{"formula": "Ir2In3", "sg": "P-3m1", "case": "(11-20) surface", "xc": "learned potential, on a structure that it relaxed and DFT didn't", "CO adsorption energy from a machine learning potential (structure relaxed with that potential, not DFT) [eV]": -2.07}
{"formula": "tetragonal Mn2Fe3Al4", "sg": "#139", "xc": "r2SCAN", "specific surface energy of the easiest face in its most favourable termination [J/m²]": 2.11, "work function Φ for the most stable facet and termination [eV]": 4.52}
{"formula": "tetragonal Tb3GaS2", "sg": "#139", "case": "ISPIN = 1", "xc": "HSE06", "volume per atom [Å3/atom]": 22.9}
{"formula": "orthorhombic Dy2AsS", "sg": "#59", "case": "(102) facet", "xc": "r2SCAN+rVV10", "work function φ [eV]": 2.88}
{"formula": "tetragonal HgCd4Te5", "sg": "#119", "xc": "r2SCAN+rVV10", "magnetic moment per atom [μB per atom]": 0.00}
{"formula": "spinel ZnIn2O4", "xc": "r2SCAN", "volume per atom [Å3/atom]": 12.7}
{"formula": "antiperovskite Mn3ZnN", "sg": "#221", "xc": "r2SCAN", "formation energy from the elements [eV atom⁻¹]": -0.36}
{"formula": "monoclinic AgSbBr4", "sg": "#15", "xc": "G0W0 from r2SCAN (with r2SCAN's spin-orbit coupling added)", "computed minimum direct band gap (G0W0+SOC) [eV]": 3.24, "computed difference between the direct and fundamental band gaps (G0W0+SOC) [eV]": 0.13}
{"formula": "monoclinic Y2Ta3Ge4", "sg": "#14", "xc": "r2SCAN", "theoretical density [g/cm³]": 10.03, "formation energy with respect to competing phases [meV/atom]": -44, "crystal binding energy relative to isolated atoms [eV atom⁻¹]": 6.00, "electronic density of states at the Fermi level N(E_F) [per eV per atom]": 0.43}
{"formula": "rhombohedral Ni5O8", "sg": "#166", "case": "(0001) facet", "xc": "r2SCAN+U+rVV10", "VBM depth below vacuum [eV]": 5.07}
{"formula": "monoclinic Hf3TiV8", "sg": "#8", "xc": "r2SCAN", "volume per atom [Å3/atom]": 16.3}
{"formula": "tetragonal MnGaAl2", "sg": "#139", "xc": "r2SCAN", "K_0 [GPa]": 86}
{"formula": "tetragonal LaPt8", "sg": "#139", "xc": "r2SCAN", "elongation of the equilibrium crystal shape": 1, "Wulff shape flatness": 1.05, "area fraction of the dominant facet family in the Wulff shape [%]": 27.1, "average surface energy of the equilibrium crystal shape [J/m²]": 1.24, "E_f of a 5 nm nanoparticle [eV atom⁻¹]": -0.143, "sphericity (Wulff construction)": 0.97}
{"formula": "tetragonal Pd3Cu", "sg": "#139", "xc": "OFR2", "theoretical density [g/cm³]": 11.43, "electronic density of states at the Fermi level N(E_F) [per eV per atom]": 1.55}
{"formula": "monoclinic Nb25S48", "sg": "#8", "case": "(20-1) facet", "xc": "r2SCAN", "r²SCAN ΔE_ads(H) [eV]": -0.75}
{"formula": "andalusite-type Al2GeO5", "xc": "HSE06", "computed band gap E_g [eV]": 5.70}
{"formula": "PuMgSb2", "sg": "P4/nmm", "xc": "r2SCAN", "volume per atom [Å3/atom]": 26.7}
{"formula": "monoclinic Ca2InTaO6", "sg": "#14", "xc": "HSE06", "minimum direct CB1–CB2 splitting near the CBM (HSE06, up to 5 eV) [eV]": 0.09}
{"formula": "orthorhombic Sc2TaN3", "sg": "#62", "case": "(101) facet", "xc": "r2SCAN+rVV10", "work function φ [eV]": 1.90}
{"formula": "ThNi4B", "sg": "P6/mmm", "case": "(10-11) surface, no spin", "xc": "r2SCAN", "γ_surf [J/m²]": 1.99}
{"formula": "Co12Al36Br", "sg": "Cm", "case": "no spin", "xc": "r2SCAN", "volume per atom [Å3/atom]": 14.2}
{"formula": "HfSeS", "sg": "P3m1", "measured": "HfSeS (CdI2 type, P-3m1): electronic permittivity = 9.8 (in the basal plane, 298 K, infrared reflectance)", "xc": "r2SCAN", "optical dielectric constant calculated with r2SCAN": 8.64}
{"formula": "Fe3Sn7", "sg": "Im-3m", "case": "no spin", "xc": "r2SCAN", "theoretical density [g/cm³]": 8.60, "crystal binding energy relative to isolated atoms [eV atom⁻¹]": 3.36, "electronic density of states at the Fermi level N(E_F) [per eV per atom]": 0.893}
{"formula": "monoclinic As3Se4", "sg": "#12", "xc": "r2SCAN+rVV10", "magnetic moment per atom [μB per atom]": 0.00}
{"formula": "rhombohedral La3BiO6", "sg": "#148", "xc": "r2SCAN", "electron polaron level below the CBM [eV]": 2.67, "E_ST (electron) [eV]": 1.13, "electron self-trapping energy at a metal or metalloid site [eV]": 1.13}
{"formula": "FeSiB", "sg": "Cmcm", "xc": "r2SCAN", "magnetic moment per atom [μB per atom]": 0.83}
{"formula": "Sr-åkermanite (Sr2MgSi2O7)", "sg": "#113", "xc": "r2SCAN, quasi-harmonic to first order", "r2SCAN-calculated average linear thermal expansivity at T = 300 K [×10⁻⁶ K⁻¹]": 9.0, "mean linear CTE (300–1000 K, r2SCAN) [×10⁻⁶ K⁻¹]": 10.4, "r2SCAN Grüneisen parameter γ at 300 K": 1.19, "constant-volume thermal pressure coefficient at 300 K from the r2SCAN functional [MPa/K]": 2.49}
{"formula": "orthorhombic Sc3Mn2Ga6", "sg": "#62", "case": "(011) facet", "xc": "r2SCAN", "remark": "on the Sc side of (011), N next to Sc, H to Ga and Sc", "kinetic barrier to dissociation of surface-bound NH3 with the r2SCAN meta-GGA [eV]": 0.80, "DFT-r2SCAN energy of side-by-side NH3 dissociation products [eV]": -2.18, "E_TS for NH3 dissociation in r2SCAN [eV]": -0.442}
{"formula": "C40 TaSi2", "case": "(11-22) facet", "measured": "TaSi2 (P6222): work function = 4.71 eV (298 K)", "xc": "r2SCAN", "work function φ [eV]": 4.56}
{"formula": "rhombohedral Sc3VO6", "sg": "#148", "xc": "r2SCAN", "remark": "the magnetic order is undecided", "largest atom-resolved magnetic moment [μB]": 1.51, "magnetization [T]": 0.20, "min(E_non-FM) − E_FM [meV per magnetic atom]": 0.0}
{"formula": "ScCrO3", "sg": "R-3", "case": "neutral Sc vacancy", "xc": "r2SCAN", "change in total cell magnetization due to one vacancy [μB]": 2.98}
{"formula": "hexagonal Zr2AlN", "sg": "#194", "case": "(10-11) facet", "xc": "r2SCAN+rVV10", "γ_surf [J/m²]": 1.96}